Relaxed structures from a DFT study of Bi on P's site at the In core of the 90° Shockley partial in InP (F-43m)

They can include metastable forms and reference structures, such as a clean host or a free molecule. Learned potentials proposed many of the starting structures, and made any amorphous part.

The defect in the dipole's cell (BiIn288P287), relaxed in r2SCAN:
576
Lattice="20.4103 -20.5032 0.021 22.9027 20.5032 -0.0398 0 0 16.707" pbc="T T T"
In 23.588 -16.623 0.025
P 23.5 -14.071 0.01
P 11.422 -10.68 0.023
P 21.137 -7.258 0.002
P 28.302 -7.262 0.001
In 8.974 -6.42 0.034
In 23.546 -6.396 -0.001
In 30.702 -6.432 0.023
P 30.78 -3.865 0.009
P 37.691 -3.931 -0.001
P 23.696 -3.835 -0.005
In 18.935 -2.985 -0.003
P 19.375 -0.452 -0.007
In 1.05 0.426 0.028
P 36.874 2.933 -0.008
P 7.952 3.028 0
P 22.076 2.99 -0.011
In 17.388 3.907 -0.005
In 24.491 3.865 -0.013
P 17.448 6.449 0.005
P 24.601 6.419 -0.006
P 31.884 6.356 0.039
In 34.309 7.243 -0.007
In 19.837 7.284 -0.004
In 27.021 7.261 0
P 12.652 9.8 -0.014
P 19.843 9.834 0.004
P 27.054 9.82 -0.006
In 15.046 10.629 0.032
In 22.238 10.693 -0.009
In 29.475 10.674 0.009
P 22.181 13.25 -0.015
P 29.446 13.233 -0.015
In 17.392 14.025 -0.004
In 24.585 14.103 -0.023
In 19.637 17.492 -0.032
P 8.898 -3.876 0.057
P 3.463 -0.45 0.101
In 31.866 3.778 0.113
P 15.007 13.177 0.088
In 8.259 0.469 0.166
In 14.582 0.604 0.2
In 33.182 -3.09 0.288
P 33.928 -0.619 0.902
In 12.095 0.598 1.452
P 36 -0.631 1.742
P 12.767 -3.724 1.933
In 12.682 -6.303 2.032
P 30.051 -0.499 2.006
In 25.392 0.447 1.99
In 40.819 0.449 2.048
P 11.434 3.036 2.012
In 6.753 3.929 2.046
In 13.793 3.944 2.048
In 9.066 7.29 2.033
In 23.223 17.506 2.047
P 17.614 -17.505 2.09
In 20.024 -16.643 2.097
P 19.908 -14.09 2.093
P 27.078 -14.033 2.072
In 15.03 -13.268 2.097
In 22.311 -13.226 2.098
P 15.038 -10.69 2.093
P 22.282 -10.672 2.09
P 29.448 -10.672 2.078
In 31.86 -9.898 2.088
In 10.224 -9.786 2.123
In 17.465 -9.824 2.094
In 24.684 -9.818 2.085
P 31.845 -7.359 2.093
P 17.52 -7.257 2.099
P 24.721 -7.263 2.084
P 10.25 -7.207 2.12
In 19.945 -6.401 2.092
In 27.12 -6.42 2.085
P 27.227 -3.862 2.076
P 5.226 -3.812 2.101
P 20.103 -3.841 2.097
In 36.513 -3.143 2.102
In 22.526 -2.964 2.079
In 29.623 -3.04 2.094
In 7.652 -2.918 2.139
In 15.291 -2.93 2.061
P 15.925 -0.445 2.124
P 22.953 -0.425 2.058
In 4.783 0.444 2.12
In 18.294 0.427 2.11
P 4.394 2.992 2.064
P 18.514 2.984 2.083
P 25.712 2.993 2.063
In 35.543 3.717 2.08
In 28.165 3.823 2.073
In 20.905 3.856 2.083
P 35.509 6.312 2.069
P 21.01 6.413 2.086
P 28.245 6.389 2.082
P 13.844 6.478 2.082
In 30.678 7.235 2.133
In 16.249 7.263 2.094
In 23.409 7.282 2.084
P 16.246 9.809 2.116
P 23.44 9.841 2.082
P 30.71 9.814 2.098
In 18.636 10.661 2.094
In 25.85 10.7 2.08
P 18.583 13.213 2.095
P 25.815 13.261 2.069
In 20.969 14.083 2.076
In 28.233 14.128 2.072
P 20.835 16.638 2.056
P 22.801 20.048 2.067
In 34.225 -6.541 2.223
P 7.238 -0.38 2.303
P 33.033 2.881 2.251
P 34.165 -4.003 2.41
In 32.352 0.414 2.653
P 12.326 -0.417 3.848
In 28.831 0.428 4.037
In 37.071 0.423 3.993
In 11.653 -2.883 4.087
P 26.448 -0.438 4.129
P 39.546 -0.443 4.063
In 1.127 0.435 4.147
P 14.929 2.973 4.12
P 36.845 2.965 4.149
P 7.878 3.11 4.143
In 39.283 3.838 4.132
In 10.271 3.939 4.11
P 10.258 6.482 4.119
P 24.441 16.651 4.14
In 19.636 17.523 4.133
P 21.225 -17.516 4.178
In 23.626 -16.657 4.181
P 16.274 -14.106 4.179
P 23.503 -14.102 4.179
In 18.694 -13.245 4.179
In 25.894 -13.236 4.176
P 11.429 -10.693 4.201
P 18.677 -10.686 4.177
P 25.85 -10.687 4.176
In 28.249 -9.869 4.171
In 13.838 -9.77 4.172
In 21.088 -9.824 4.178
P 21.141 -7.267 4.175
P 28.248 -7.327 4.175
P 13.868 -7.186 4.153
In 30.66 -6.594 4.187
In 16.317 -6.365 4.184
In 23.545 -6.399 4.169
In 9.037 -6.242 4.192
P 30.641 -4.07 4.166
P 37.702 -3.907 4.204
P 16.44 -3.802 4.193
P 23.688 -3.843 4.166
P 9.074 -3.637 4.197
In 3.942 -2.983 4.18
In 18.904 -2.961 4.179
In 26.092 -2.983 4.161
P 3.534 -0.44 4.165
P 19.373 -0.431 4.238
In 14.723 0.399 4.194
In 21.801 0.439 4.178
P 29.358 2.947 4.184
P 22.092 2.99 4.166
In 17.317 3.831 4.162
In 24.508 3.859 4.155
P 31.881 6.348 4.245
P 17.412 6.391 4.18
P 24.62 6.421 4.165
In 34.313 7.227 4.165
In 12.655 7.289 4.169
In 19.806 7.25 4.173
In 27.038 7.283 4.166
P 12.641 9.828 4.175
P 19.831 9.806 4.177
P 27.083 9.851 4.164
In 15.05 10.612 4.212
In 22.225 10.678 4.17
In 29.505 10.734 4.174
P 22.177 13.236 4.162
P 29.512 13.316 4.157
In 17.393 14.041 4.189
In 24.58 14.095 4.155
In 31.849 3.77 4.333
P 15.025 13.152 4.265
In 8.362 0.592 4.406
In 32.927 -3.127 4.49
P 32.251 -0.638 5.128
In 10.858 0.592 5.652
P 30.173 -0.633 5.948
P 36.107 -0.509 6.134
In 40.813 0.432 6.144
In 29.582 -3.126 6.238
In 25.365 0.463 6.247
P 11.437 3.041 6.175
In 20.893 3.842 6.249
In 13.827 3.858 6.222
In 28.132 3.857 6.245
P 13.837 6.415 6.238
In 9.066 7.275 6.221
P 25.804 13.243 6.242
In 20.974 14.094 6.248
In 28.218 14.107 6.24
P 20.835 16.653 6.224
In 23.224 17.525 6.226
P 22.845 20.074 6.19
P 17.598 -17.518 6.26
In 20.017 -16.661 6.265
P 19.899 -14.103 6.269
P 27.078 -14.058 6.273
In 15.071 -13.224 6.267
In 22.307 -13.248 6.267
P 15.056 -10.658 6.255
P 22.274 -10.689 6.267
P 29.449 -10.681 6.261
In 31.853 -9.88 6.289
In 10.221 -9.771 6.28
In 17.481 -9.813 6.263
In 24.67 -9.819 6.259
P 17.535 -7.254 6.256
P 24.704 -7.267 6.263
P 31.843 -7.339 6.3
P 10.238 -7.185 6.276
In 19.956 -6.398 6.261
In 27.107 -6.447 6.264
In 12.676 -6.3 6.262
P 27.19 -3.894 6.261
P 5.201 -3.843 6.262
P 20.111 -3.844 6.255
P 12.748 -3.716 6.268
In 36.504 -3.054 6.276
In 22.532 -2.974 6.257
In 7.617 -2.93 6.26
In 15.254 -2.911 6.301
P 6.974 -0.448 6.293
P 22.963 -0.436 6.262
In 4.612 0.429 6.293
In 18.125 0.433 6.309
P 4.382 2.988 6.255
P 18.488 2.979 6.256
P 25.694 3.006 6.254
In 35.635 3.837 6.277
In 6.757 3.895 6.254
P 21.003 6.402 6.258
P 28.236 6.416 6.262
P 35.559 6.395 6.253
In 16.232 7.245 6.27
In 23.406 7.268 6.251
In 30.666 7.267 6.307
P 16.243 9.794 6.297
P 23.436 9.828 6.255
P 30.704 9.84 6.27
In 18.636 10.647 6.265
In 25.847 10.683 6.252
P 18.595 13.199 6.266
In 34.234 -6.534 6.368
P 15.664 -0.375 6.419
P 33.215 2.937 6.432
P 34.188 -3.99 6.486
In 33.834 0.461 6.825
P 10.582 -0.431 8.029
In 29.131 0.435 8.191
In 37.347 0.4 8.162
In 25.887 -13.186 8.339
P 25.869 -10.64 8.346
In 13.847 -9.804 8.349
In 28.276 -9.816 8.344
P 13.902 -7.235 8.323
In 16.34 -6.395 8.348
P 16.492 -3.843 8.344
P 23.697 -3.834 8.35
In 18.935 -2.983 8.35
In 26.102 -2.958 8.343
In 11.274 -2.901 8.256
P 19.374 -0.451 8.342
P 39.728 -0.46 8.268
P 26.647 -0.432 8.26
In 8.177 0.399 8.337
In 21.775 0.444 8.327
P 36.873 2.932 8.344
P 7.933 2.98 8.312
P 22.077 2.992 8.342
P 29.392 2.975 8.311
P 15.004 3.107 8.336
In 10.295 3.889 8.277
In 17.38 3.901 8.349
In 24.492 3.868 8.34
In 39.286 3.853 8.32
P 10.255 6.438 8.302
P 24.603 6.422 8.347
In 12.656 7.246 8.327
In 34.31 7.241 8.342
In 19.835 7.283 8.348
P 12.648 9.789 8.339
P 27.056 9.829 8.347
In 22.24 10.695 8.343
P 29.442 13.25 8.339
P 22.186 13.252 8.338
In 17.39 14.022 8.349
In 24.591 14.107 8.332
P 24.459 16.664 8.314
In 19.637 17.49 8.32
P 21.216 -17.519 8.356
In 23.614 -16.655 8.36
P 16.277 -14.092 8.359
P 23.507 -14.094 8.354
In 18.697 -13.235 8.357
P 11.425 -10.682 8.367
P 18.674 -10.675 8.357
In 21.088 -9.816 8.353
P 21.138 -7.257 8.355
P 28.302 -7.261 8.353
In 8.956 -6.371 8.364
In 23.546 -6.395 8.355
In 30.701 -6.431 8.375
P 30.78 -3.865 8.362
P 37.691 -3.933 8.352
P 8.858 -3.815 8.365
In 3.968 -2.97 8.363
P 3.531 -0.432 8.423
In 1.103 0.428 8.352
P 17.445 6.444 8.357
P 31.885 6.356 8.391
In 27.022 7.268 8.353
P 19.844 9.834 8.356
In 15.042 10.623 8.385
In 29.475 10.687 8.361
P 15.005 13.172 8.441
In 31.866 3.779 8.466
In 33.182 -3.09 8.642
In 14.549 0.594 8.552
P 33.926 -0.62 9.256
In 12.061 0.588 9.832
P 35.999 -0.631 10.094
P 12.764 -3.727 10.271
In 25.392 0.446 10.343
P 17.614 -17.505 10.438
In 20.024 -16.643 10.44
P 19.908 -14.09 10.442
P 27.078 -14.036 10.41
In 15.029 -13.268 10.449
In 22.312 -13.227 10.434
P 15.038 -10.689 10.445
P 22.282 -10.673 10.438
P 29.448 -10.671 10.428
In 31.859 -9.897 10.44
In 17.464 -9.823 10.447
In 24.685 -9.819 10.443
P 31.844 -7.359 10.445
P 24.721 -7.263 10.44
P 10.248 -7.21 10.431
In 19.945 -6.401 10.445
In 27.12 -6.42 10.438
In 12.681 -6.305 10.377
P 27.227 -3.862 10.429
P 20.102 -3.841 10.45
In 22.525 -2.965 10.433
In 29.623 -3.04 10.447
In 15.288 -2.928 10.409
P 30.051 -0.499 10.359
P 22.952 -0.425 10.41
In 40.817 0.449 10.378
P 4.395 2.994 10.427
P 11.425 3.036 10.373
P 18.512 2.985 10.436
P 25.711 2.993 10.415
In 35.543 3.716 10.431
In 28.164 3.823 10.425
In 6.755 3.926 10.36
In 13.789 3.938 10.401
In 20.904 3.856 10.436
P 35.509 6.312 10.42
P 21.009 6.413 10.438
P 28.245 6.389 10.433
P 13.843 6.474 10.436
In 9.066 7.29 10.378
In 16.247 7.261 10.446
In 23.408 7.282 10.437
P 23.44 9.841 10.435
P 30.708 9.813 10.446
In 18.636 10.659 10.446
In 25.85 10.7 10.435
P 18.583 13.212 10.447
P 25.816 13.262 10.425
In 20.969 14.082 10.428
In 28.233 14.131 10.433
P 20.835 16.638 10.41
In 23.224 17.506 10.403
P 22.798 20.047 10.369
In 10.223 -9.788 10.458
P 17.519 -7.257 10.452
P 5.229 -3.807 10.466
In 36.513 -3.143 10.454
In 7.659 -2.92 10.499
P 7.239 -0.376 10.542
P 15.923 -0.443 10.463
In 4.778 0.447 10.495
In 18.293 0.428 10.457
In 30.678 7.234 10.483
P 16.246 9.807 10.468
In 34.225 -6.541 10.575
P 33.033 2.881 10.603
P 34.165 -4.003 10.763
In 32.352 0.414 11.006
P 12.358 -0.446 12.214
In 37.076 0.423 12.344
In 11.668 -2.912 12.441
P 39.553 -0.439 12.406
In 28.831 0.428 12.391
P 21.211 -17.514 12.526
In 23.601 -16.627 12.517
P 16.274 -14.106 12.531
P 23.496 -14.08 12.524
In 25.903 -13.252 12.529
In 18.694 -13.245 12.53
P 11.425 -10.691 12.545
P 18.676 -10.686 12.53
P 25.853 -10.698 12.529
In 28.249 -9.87 12.522
In 13.836 -9.771 12.523
In 21.088 -9.826 12.528
P 21.14 -7.268 12.527
P 28.248 -7.328 12.527
P 13.865 -7.187 12.502
In 30.66 -6.594 12.54
In 16.314 -6.365 12.535
In 23.545 -6.4 12.525
In 9.05 -6.298 12.521
P 30.641 -4.07 12.519
P 16.437 -3.801 12.542
P 23.688 -3.844 12.52
P 9.105 -3.71 12.516
In 18.903 -2.963 12.531
In 26.092 -2.984 12.515
P 3.461 -0.451 12.491
P 26.448 -0.439 12.483
In 1.072 0.433 12.467
In 14.745 0.392 12.546
In 21.799 0.438 12.529
In 8.551 0.704 12.47
P 29.358 2.946 12.536
P 14.928 2.969 12.474
P 22.091 2.988 12.518
P 36.845 2.966 12.501
P 7.895 3.177 12.466
In 17.315 3.83 12.516
In 39.283 3.838 12.482
In 24.507 3.856 12.507
In 10.289 3.989 12.464
P 17.411 6.389 12.533
P 24.617 6.417 12.517
P 10.268 6.522 12.473
In 19.805 7.248 12.525
In 34.312 7.228 12.515
In 12.669 7.306 12.523
In 27.036 7.275 12.518
P 12.647 9.842 12.527
P 19.828 9.804 12.529
P 27.08 9.842 12.517
In 22.223 10.675 12.523
In 29.503 10.72 12.525
P 22.172 13.232 12.515
P 29.51 13.297 12.511
In 17.395 14.044 12.541
In 24.573 14.091 12.51
P 24.44 16.647 12.497
In 19.636 17.525 12.485
P 37.702 -3.904 12.557
In 3.946 -2.991 12.552
P 19.371 -0.433 12.587
P 31.88 6.347 12.596
In 15.057 10.62 12.565
P 15.028 13.157 12.618
In 31.85 3.769 12.686
In 32.927 -3.127 12.842
P 32.253 -0.638 13.482
In 10.896 0.604 14.002
P 30.174 -0.633 14.302
P 36.116 -0.505 14.49
In 40.806 0.431 14.498
P 11.434 3.062 14.531
P 22.835 20.077 14.543
P 17.592 -17.519 14.614
In 20.009 -16.659 14.618
P 19.897 -14.101 14.622
P 27.08 -14.089 14.627
In 15.071 -13.224 14.62
In 22.303 -13.241 14.621
P 15.054 -10.658 14.608
P 22.274 -10.683 14.62
P 29.445 -10.676 14.615
In 31.851 -9.878 14.642
In 10.223 -9.785 14.634
In 17.479 -9.814 14.616
In 24.675 -9.826 14.612
P 17.532 -7.255 14.609
P 24.706 -7.272 14.616
P 10.24 -7.203 14.63
In 19.954 -6.401 14.614
In 27.108 -6.449 14.618
In 12.677 -6.313 14.618
P 5.202 -3.901 14.618
P 27.19 -3.895 14.615
P 20.109 -3.846 14.608
P 12.756 -3.729 14.627
In 7.684 -3.147 14.62
In 29.583 -3.127 14.592
In 36.505 -3.052 14.629
In 22.531 -2.974 14.611
Bi 6.976 -0.424 14.556
P 22.96 -0.437 14.615
In 25.363 0.461 14.6
P 18.489 2.977 14.608
P 25.693 3.004 14.607
P 4.334 3.055 14.61
In 6.756 3.848 14.615
In 20.893 3.838 14.602
In 35.635 3.84 14.631
In 13.831 3.862 14.576
In 28.131 3.854 14.598
P 13.842 6.42 14.592
P 20.999 6.397 14.612
P 28.234 6.412 14.616
P 35.558 6.398 14.606
In 16.236 7.248 14.624
In 9.057 7.28 14.576
In 23.401 7.258 14.604
P 23.425 9.815 14.609
P 30.703 9.832 14.623
In 18.637 10.648 14.619
In 25.836 10.66 14.605
P 18.594 13.2 14.619
P 25.781 13.213 14.596
In 20.972 14.094 14.601
In 28.194 14.058 14.594
P 20.832 16.653 14.578
In 23.219 17.526 14.579
P 31.843 -7.337 14.653
In 34.235 -6.532 14.722
In 15.259 -2.915 14.656
In 18.135 0.432 14.663
In 4.362 0.513 14.652
In 30.665 7.261 14.66
P 16.245 9.797 14.651
P 34.188 -3.988 14.84
P 15.678 -0.379 14.774
P 33.216 2.937 14.785
In 33.839 0.461 15.178
P 10.606 -0.436 16.381
In 29.131 0.434 16.545
In 37.353 0.401 16.522
In 11.291 -2.909 16.617
P 39.737 -0.455 16.633
P 26.646 -0.432 16.614
In 10.311 3.926 16.639
P 21.201 -17.518 16.714
P 16.278 -14.092 16.714
In 18.698 -13.236 16.714
In 25.895 -13.2 16.693
P 18.674 -10.675 16.71
P 25.872 -10.65 16.7
In 13.846 -9.805 16.706
In 21.088 -9.817 16.709
In 28.275 -9.816 16.7
P 13.9 -7.237 16.683
In 16.339 -6.397 16.704
P 16.492 -3.844 16.701
In 3.971 -2.983 16.7
In 26.102 -2.959 16.696
In 21.775 0.443 16.683
P 29.392 2.975 16.665
P 15.014 3.118 16.689
In 39.286 3.853 16.677
P 10.262 6.467 16.656
In 12.666 7.259 16.679
P 24.456 16.66 16.664
